DFT results

When NbTi in Cmmm is calculated with r2SCAN+rVV10, the electronic density of states near the Fermi level (within about 0.2 eV) is 1.592 states/eV per atom and the mean magnitude of the group velocity on the Fermi surface is 3.694 10⁵ m/s. When the Ti-Hf-Ta-In compound Ti$_6$HfTa$_2$In$_3$ in Cmmm is calculated with DFT-PBEsol (remark: without LO-TO splitting), the highest phonon wavenumber at q = 0 (without LO–TO splitting) is 242 cm⁻¹. When the Pd-Zn compound Pd$_3$Zn in I4/mmm is calculated with OFR2, the volume is 14.3 Å^3/atom. We ran MACE-MPA-0 (machine-learned potential) on Mg3ZrRh4 in P4/mmm and found that its lowest optical-branch frequency at the BZ center (negative for an imaginary mode) is 114.1 cm⁻¹. We ran DFT-PBEsol on YFeOSe$_2$ in C2/m and found that its ν (Hill average) is 0.293, its polycrystalline longitudinal sound velocity is 5.125 km s⁻¹, its transverse acoustic velocity v$_T$ in polycrystalline form is 2.775 km s⁻¹ and its Debye temperature from elastic constants is 366.8 K. We ran PET-OMat-S (machine-learned potential) on the Ti-Ag-Sn compound TiAgSn in F-43m (remark: not the ground state) and found that its polycrystalline longitudinal sound velocity is 3.976 km s⁻¹, its transverse acoustic velocity v$_T$ in polycrystalline form is 1.834 km s⁻¹ and its Debye temperature from elastic constants is 221.5 K. We ran hybrid DFT (HSE06) on TlAlS$_2$ (thallium aluminum sulfide) in I4/mcm and found that its lowest optical-branch frequency at the BZ center (negative for an imaginary mode) is -63.63 cm⁻¹. We ran WC on ZnCd$_4$SSe$_4$ in Imm2 and found that its volume is 26.5 Å^3/atom. We ran SevenNet-l3i5 (machine-learned potential) on HfSiO$_4$ in I4$_1$/amd (-2% biaxial strain parallel to (110)) and found that its lowest optical-branch frequency at the BZ center (negative for an imaginary mode) is 130.8 cm⁻¹. When Fe2GaV in Fm-3m (-2.25% biaxial strain in the (001) plane) is calculated with hybrid DFT (HSE06), the lowest optical-branch frequency at the BZ center (negative for an imaginary mode) is 223.2 cm⁻¹. When Ag$_2$HgGeS$_2$Te$_2$ in Fmm2 is calculated with hybrid DFT (HSE06), the volume is 27.9 Å^3/atom. We ran DFT-PBEsol on Be2Hg5Te7 in R3m and found that its elastic constant C$_{44}$ is 15.27 GPa, its ν (Hill average) is 0.341, its polycrystalline longitudinal sound velocity is 3.006 km s⁻¹, its transverse acoustic velocity v$_T$ in polycrystalline form is 1.478 km s⁻¹ and its Debye temperature from elastic constants is 157.4 K. When MgBe7S5Se3 in P3m1 is calculated with PET-OMat-S+D3(BJ) (machine-learned potential), the bulk elastic modulus is 85 GPa. We ran optB88-vdW on Pb$_3$SrO$_4$ (lead strontium oxide) in Cmmm and found that its Debye temperature from elastic constants is 292.9 K. When PbMgSnSe$_3$ (lead magnesium tin selenide) in Imm2 is calculated with DFT (r2SCAN), the volume is 26.1 Å^3/atom. When Ti$_3$MoSi$_2$ (titanium molybdenum silicide) in P-3m1 (constrained to the Ti$_3$MoAl$_2$ lattice) is calculated with DFT (r2SCAN), the average nearest-neighbor distance is 2.652 Å and the ⟨d⟩ from the Si site to its 14 NNs is 2.989 Å. When LaNi$_2$Si (lanthanum nickel silicide) in R-3m is calculated with RPA@r2SCAN, the ΔE$_f$ is -0.57 eV atom⁻¹. When Y4O in Pm-3m is calculated with r2SCAN+D3(BJ), the calculated energy band gap is 0.00 eV. We ran PET-OMat-S (machine-learned potential) on Ga$_3$Al$_2$Sb$_5$ (gallium aluminum antimonide) in C2 and found that its ΔE$_f$ is -0.14 eV atom⁻¹. We ran AM05 on CaZnVO4 in Imma and found that its electronic density of states near the Fermi level (within about 0.4 eV) is 0.305 states/eV per atom, its spin polarization near the Fermi level is 82.97 % and its largest atomic spin magnetic moment is 0.903 μ_B. When Pd$_5$CdSe (palladium cadmium selenide) in P4/mmm (constrained to the Pd$_5$InSe lattice) is calculated with DFT (r2SCAN), the room-temperature resistivity is 27.0 μΩ·cm. When the Zr-Ti-Ga compound Zr$_4$TiGa in P4/mmm is calculated with hybrid DFT (HSE06), the electronic density of states near the Fermi level (within about 0.4 eV) is 0.893 states/eV per atom. We ran DFT (r2SCAN) on Cd2Mg2STe3 in P3m1 and found that its calculated energy band gap is 1.65 eV. We ran Hartree-Fock on Cu2InBSe4 in I-4 and found that its calculated energy band gap is 8.24 eV. When the Ru-Pt-Al compound RuPtAl$_2$ in Pmmm is calculated with mBEEF, the electronic density of states near the Fermi level (within about 0.2 eV) is 0.207 states/eV per atom and the mean magnitude of the group velocity on the Fermi surface is 7.838 10⁵ m/s. When Y2Sc4In2PN in I4/mmm is calculated with rev-vdW-DF2 (remark: doubtful: the cell and its end members may not have kept one structure), the ΔH$_{mix}$ relative to YSc$_2$InN (P4/mmm) and YSc$_2$InP (P4/mmm) is -9.360 meV per atom. We ran DFT (LDA) on the La-Zn-Al compound LaZnAl$_3$ in I-4m2 and found that its electronic density of states near the Fermi level (within about 0.2 eV) is 0.287 states/eV per atom. We ran DFT (r2SCAN) on RbKSe5 in Cm and found that its hole eff. mass (directional harmonic avg.) is 0.504 m0, its Hill-averaged shear modulus G$_H$ is 10.10 GPa, its Young's modulus (Voigt–Reuss–Hill average) is 25.66 GPa, its ν (Hill average) is 0.270 and its polycrystalline longitudinal sound velocity is 2.816 km s⁻¹. We ran hybrid DFT (HSE06) on CuCdInS$_3$ (copper cadmium indium sulfide) in Cm and found that its ⟨d⟩ from the In site to its 4 NNs is 2.483 Å. We ran PET-MAD-S 1.6 (machine-learned potential) on Rb2ZrF6 in Fm-3m and found that its ΔE$_f$ is -3.66 eV atom⁻¹. We ran DFT (r2SCAN) on Ta3Pb in Cmcm and found that its volume is 19.2 Å^3/atom. When TaW6 in R-3m is calculated with EAM (force field) (remark: without LO-TO splitting), the highest phonon wavenumber at q = 0 (without LO–TO splitting) is 199 cm⁻¹.